Computed values

According to r²SCAN ΔSCF on r²SCAN+rVV10 geometries, a surface Hf atom (bonded to 6 O and H; 1.4 Å below the adsorbate-free surface's top heavy atom) beside intact adsorbed SiH2(NHtBu)2 on bare monoclinic HfO2(-111) (coverage 0.76 per nm²) (remark: its lab check passed, but had no case like this; at best metastable, as a reacted form is lower; less sure for a transition metal in a compound) has a Hf 4f7/2 binding energy shift relative to the substrate peak of 0.05 eV, a Hf 4f7/2 CLS in the initial-state approximation, relative to the substrate peak of 0.03 eV and a final-state component of the Hf 4f7/2 CLS (referenced to the substrate line) of 0.02 eV.